DFT results

Crystal, Symmetry, Method, ΔEf [eV/atom]
Ni12Pt3Al, P4/mmm, DFT (r2SCAN), -0.16